HSE06 gives a (1 0 1)-oriented surface of ordered Rb₂S₀.₅Se₀.₅ in #123 (t_film = 13.5 Å) a mean distance to the nearest neighbour of 3.398 Å, a distance between the film's outermost nuclei of 11.44 Å and a shortest distance between two atoms of 3.368 Å.
r²SCAN gives a (0 1 0)-oriented surface of RhZrAs in #62 (t_film = 3.9 Å) a mean distance to the nearest neighbour of 2.530 Å, a distance between the film's outermost nuclei of 2.685 Å and a shortest distance between two atoms of 2.502 Å.
r²SCAN predicts that the (001) surface of SrAgBi in P4/nmm (22.5 Å film) has a mean distance to the nearest neighbour of 3.135 Å, a distance between the film's outermost nuclei of 19.62 Å and a shortest distance between two atoms of 3.032 Å.
PBEsol gives a (110) slab of AlWTaTi (approx. thickness 12 Å, Ga instead of the outermost Al) a mean distance to the nearest neighbour of 2.691 Å, a height between the outermost atoms of 9.638 Å and a distance from a replaced site to the nearest atom of the rest of the film of 2.799 Å.
PBEsol predicts that a (0 0 1)-oriented surface of AlCu₂Co₂ in #139 (t_film = 14.2 Å) has a mean distance to the nearest neighbour of 2.422 Å, a distance between the film's outermost nuclei of 12.73 Å and a shortest distance between two atoms of 2.416 Å.
HSE06+D3 gives an isolated sheet of InSiTe₃ in #162 (2-layer) a mean distance to the nearest neighbour of 2.562 Å, a height between the outermost atoms of 11.07 Å and a mean spacing of the layers of 7.300 Å.
PBEsol gives a (010) slab of Sn₅In (film thickness ca. 14 Å, Miller indices {110} in the underlying tetragonal lattice, Ge substitution at the outermost Sn positions) a mean distance to the nearest neighbour of 2.982 Å, a height between the outermost atoms of 11.42 Å and a distance from a replaced site to the nearest atom of the rest of the film of 2.844 Å.
r²SCAN gives a (1 0 1)-oriented surface of Ag₅HfMg₄ in #123 (t_film = 12.5 Å) a mean distance to the nearest neighbour of 2.828 Å, a distance between the film's outermost nuclei of 12.28 Å and a shortest distance between two atoms of 2.776 Å.
HSE06 predicts that a (1 0 0)-oriented surface of CdKRbO₂ in #107 (t_film = 8.0 Å) has a mean distance to the nearest neighbour of 2.210 Å, a distance between the film's outermost nuclei of 6.522 Å and a shortest distance between two atoms of 1.955 Å.
HSE06 predicts that a (0 1 0)-oriented surface of ordered Mg₀.₅Cd₀.₅S in #8 (t_film = 8.1 Å) has a mean distance to the nearest neighbour of 2.420 Å, a distance between the film's outermost nuclei of 6.484 Å and a shortest distance between two atoms of 2.364 Å.
PBEsol gives a (001) slab of CuSnBaSe₃ (approximately 9 Å thick, indexed in the ordered unit cell, with S on the outermost Se sites) a mean distance to the nearest neighbour of 2.598 Å, a height between the outermost atoms of 5.881 Å and a distance from a replaced site to the nearest atom of the rest of the film of 2.232 Å.
r²SCAN gives the (100) surface of YNiCu in Pmma (10.0 Å film) a mean distance to the nearest neighbour of 2.493 Å, a distance between the film's outermost nuclei of 8.141 Å and a shortest distance between two atoms of 2.282 Å.
HSE06 gives a (1 1 0)-oriented surface of Ga₂Si₂O₇ in #12 (t_film = 9.7 Å) a mean distance to the nearest neighbour of 1.679 Å, a distance between the film's outermost nuclei of 8.952 Å and a shortest distance between two atoms of 1.588 Å.
r²SCAN gives the (110) surface of TaRhCuGa in F-43m (4.3 Å film) a mean distance to the nearest neighbour of 2.568 Å, a distance between the film's outermost nuclei of 2.966 Å and a shortest distance between two atoms of 2.494 Å.
r²SCAN gives a (1 1 0)-oriented surface of MoW₂Nb₂ in #42 (t_film = 7.8 Å) a mean distance to the nearest neighbour of 2.618 Å, a distance between the film's outermost nuclei of 6.440 Å and a shortest distance between two atoms of 2.501 Å.
PBEsol gives a (0 0 1)-oriented surface of HfBa₂O₄ in #139 (t_film = 20.0 Å) a mean distance to the nearest neighbour of 2.256 Å, a distance between the film's outermost nuclei of 17.55 Å and a shortest distance between two atoms of 2.053 Å.